Calculated properties

3C-silicon carbide, nickel-on-silicon substitution (NiSi), 3C polytype, charge +1, spin 1/2, about C3v symmetry, nucleus: Ni with 4 C at 1.92 to 1.93 Å, part of the defect and with the most spin
functional: r2SCAN on HSE06 geometries
remark: not checked against measurements
NQCC of ⁶¹Ni: -38.7 MHz